NbSn$_5$ (#51) by DFT-r2SCAN => E$_{form}$ 0.1 eV atom⁻¹
Cs$_2$O$_6$PuRb$_3$ (#12) by DFT-r2SCAN => E$_{form}$ -2.0 eV atom⁻¹
Ca$_5$MnO$_6$ (#12) by r2SCAN+U => E$_{form}$ -3.1 eV atom⁻¹
As$_2$CuSn (#122) by DFT-r2SCAN => E$_{form}$ 0.0 eV atom⁻¹
HfMgO$_3$ (#63) by DFT-r2SCAN => E$_{form}$ -3.3 eV atom⁻¹
Cl$_{18}$K$_2$Nb$_6$Yb (#148) by DFT-r2SCAN => E$_{form}$ -1.8 eV atom⁻¹
Al$_4$GaZn (#11) by DFT-r2SCAN => E$_{form}$ 0.1 eV atom⁻¹
LiNpSe$_4$U (#74) by r2SCAN+rVV10 => E$_{form}$ -1.6 eV atom⁻¹
Sr(PF6)Cl (R3m) by DFT-r2SCAN => E$_{form}$ -3.1 eV atom⁻¹
AgRhSr$_5$ (#11) by DFT-r2SCAN => E$_{form}$ -0.1 eV atom⁻¹
AgCaLaSe$_3$ (#11) by r2SCAN+rVV10 => E$_{form}$ -1.7 eV atom⁻¹
C8H24Ge4MnN2S10 (I-4) by r2SCAN+rVV10 => E$_{form}$ -0.3 eV atom⁻¹
Ag$_2$CoF$_6$ (#14) by r2SCAN+U => E$_{form}$ -1.6 eV atom⁻¹
Cu3MnO6 (Cmmm) by r2SCAN+U => E$_{form}$ -0.9 eV atom⁻¹
KO$_7$P$_2$Y (#14) by DFT-r2SCAN => E$_{form}$ -2.9 eV atom⁻¹
HfZrAuIn (P4mm) by DFT-r2SCAN => E$_{form}$ -0.4 eV atom⁻¹
Ag7Zn2Al3 (P2/m) by DFT-r2SCAN => E$_{form}$ 0.0 eV atom⁻¹
Nb$_2$Pd$_9$Sc (#123) by DFT-r2SCAN => E$_{form}$ -0.5 eV atom⁻¹
YNb4N6 (Cmcm) by DFT-r2SCAN => E$_{form}$ -1.4 eV atom⁻¹
Bi$_3$K$_3$SnTe$_8$ (#166) by r2SCAN+rVV10 => E$_{form}$ -0.6 eV atom⁻¹
AgTiZn$_6$ (#38) by DFT-r2SCAN => E$_{form}$ -0.1 eV atom⁻¹
SrPdCuP2 (I-4m2) by DFT-r2SCAN => E$_{form}$ -0.8 eV atom⁻¹
CaI$_4$Sr (#10) by r2SCAN+rVV10 => E$_{form}$ -1.9 eV atom⁻¹
CuS$_5$Sr$_2$Ti (#36) by DFT-r2SCAN => E$_{form}$ -1.6 eV atom⁻¹
AgAu$_6$GaSr$_2$ (#12) by DFT-r2SCAN => E$_{form}$ -0.5 eV atom⁻¹
Ag3VS4 (Pmn21) by DFT-r2SCAN => E$_{form}$ -0.5 eV atom⁻¹
AsCa$_2$Pd$_3$ (#166) by DFT-r2SCAN => E$_{form}$ -0.8 eV atom⁻¹
CuIn$_3$La$_3$Rh$_2$ (#189) by DFT-r2SCAN => E$_{form}$ -0.7 eV atom⁻¹
Fe3Pt13 (Amm2) by DFT-r2SCAN => E$_{form}$ -0.1 eV atom⁻¹
Fe$_7$Ir (#123) by DFT-r2SCAN => E$_{form}$ -0.1 eV atom⁻¹
ScMgZr2N (P4/mmm) by DFT-r2SCAN => E$_{form}$ -0.8 eV atom⁻¹
AuHgRbSe$_2$ (#13) by r2SCAN+rVV10 => E$_{form}$ -0.6 eV atom⁻¹